[r2SCAN+rVV10] antipolar orthorhombic Pbca HfO2 with a strontium cation fraction of 6.25% and a compensating oxygen-vacancy concentration of 3.12% of O sites, polar-phase (001) in-plane lattice, ε_∥ = -2%, this phase in its lowest-energy epitaxial orientation, single quasirandom Hf30Sr2O62 supercell: effective coordination number of strontium = 7.1, average bond distance of Sr to its bonded neighbors = 2.511 angstrom, effective coordination number of hafnium = 6.6, average bond distance of Hf to its bonded neighbors = 2.118 angstrom, effective coordination number of oxygen = 3.3, average bond distance of O to its bonded neighbors = 2.120 angstrom